DFT results

| Compound | System | Functional | Remark | ¹¹⁵In nuclear quadrupole coupling constant (C_Q) [MHz] | Asymmetry parameter η of the electric field gradient tensor |
|---|---|---|---|---|---|
| a-InGaZnO4 (cooling rate 270 K/ps) | In atom (bonded to 5 O; 3.39 Å from the defect) at interstitial H (charge -1; as a hydroxyl; nearest metals Zn at 2.4 Å, Zn at 2.5 Å, Ga at 2.5 Å, Zn at 2.9 Å and Zn at 3.1 Å) | r2SCAN meta-GGA | such values missed their lab check, which had only other elements; a learned potential made the glass; metals trap two of the electrons, and in HSE06 such forms are almost never as stable as charge +1 | -145 | 0.84 |